{"formula": "the reaction Al(N(CH3)2)2(Cp)* → Al(N(CH3)2)(Cp)* + N(CH3)2* on Al/Cu-terminated η2-CuAl(001) (axes b < c < a)", "xc": "harmonic transition-state theory on rev-vdW-DF2", "remark": "this method missed its lab check on barriers", "log10 of the backward rate constant in s⁻¹ (300 °C, per site at unit coverages)": 8.5, "log10 of the reaction probability per collision from the gas (300 °C)": 0.0}
{"formula": "wurtzite ZnO(10-10) face after fluorination to 11.9 F atoms per nm²", "case": "surface Zn atom (bonded to 2 F and O, and to Cl of the adsorbate; 0.1 Å below the adsorbate-free surface's top heavy atom; one of 2 alike) beside reacted SiHCl3 (split into Cl2HSi (on O) and Cl (on Zn)), coverage 0.75 per nm²", "xc": "r2SCAN on r2SCAN+rVV10 geometries", "remark": "the surface is metastable, as it has a lower form; other products may be lower", "Bader charge of Zn (ground state) [e]": 1.36, "Bader charge of Zn (with the core hole, counting its charge) [e]": 1.95, "range of the initial-state Zn 2p3/2 shifts over the like atoms (highest less lowest) [eV]": 0.20}
{"formula": "F-covered AlN(0001) (3 F per 4 topmost Al)", "case": "Cl atom (bonded to Al of the surface) of reacted SiMe3Cl (split into C3H9Si (on F) and Cl (on Al)), coverage 1.00 per nm²", "xc": "r2SCAN on r2SCAN+rVV10 geometries", "remark": "the slab has an unscreened polarization field; other products may be lower", "Bader charge of Cl (ground state) [e]": -0.79, "Bader charge of Cl (with the core hole, counting its charge) [e]": 0.00, "adsorbate's gain of Bader electrons with the core hole (which overstates the charge transfer)": 0.17}
{"formula": "Si0.5Ge0.5(100)(2×1) with two F per dimer (one on each atom)", "case": "etch step F2(g) → F (on a further Ge and a further Ge) + F (on the site's neighbour Ge), with the surface's Ge-Ge parted (the first reaction of F2 near the Si-Ge back bond of (*Ge)(*GeF)(*Si)SiF), near the site: one Ge that starts bonded to Si at 2.39, Ge at 2.44, Ge at 2.44 and Ge at 2.45 Å, 1.22 nm² cell", "xc": "HSE06-D3(BJ)//r2SCAN+rVV10", "remark": "its k-points omit Γ, so the gap may be too wide; one random arrangement of the alloy", "calculated gap of the thin slab with its surface states (before the step) [eV]": 1.82, "highest occupied level of the slab (before the step, relative to vacuum) [eV]": -7.36, "lowest unoccupied level of the slab (before the step, relative to vacuum) [eV]": -5.54, "calculated gap of the thin slab with its surface states (at the transition state) [eV]": 1.37, "calculated gap of the thin slab with its surface states (with the products adsorbed) [eV]": 1.62}
{"formula": "AgSbP2Se6 monolayer, CuInP2S6 structure type", "case": "in a form with no polar shift, on the polar form's lattice", "xc": "r2SCAN+rVV10", "remark": "not checked against measurements; it has no polar well", "energy relative to the polar form [meV per 10-atom cell]": 0.0}
{"formula": "rhombohedral LaAlO3", "sg": "R-3c", "case": "Co on Al's site, net spin 3 μB at charge -1 and 2 μB at charge -2", "xc": "HSE06", "remark": "such barriers missed their lab check, and real ones can be far lower", "classical capture barrier from the configuration-coordinate curves (electron capture at charge -1) [eV]": 0.11, "Marcus capture barrier (electron capture at charge -1) [eV]": 0.11}
{"formula": "reaction Hf(NH3)CpCl* → Hf(NH3)(Cp)* + Cl* on Hf/N-terminated HfN(100)", "xc": "RPBE//rev-vdW-DF2", "remark": "this method puts whole depositions too far uphill", "reaction energy (each species adsorbed separately) [eV]": 0.11}
{"formula": "Mo", "sg": "Im-3m", "case": "Mg-N pair (Mg on Mo's site and interstitial N), 108-site supercell, 2.25 Å apart, sharing 4 host neighbours, N beside 5 Mo", "xc": "r²SCAN", "shortest N-Mo distance [Å]": 1.93}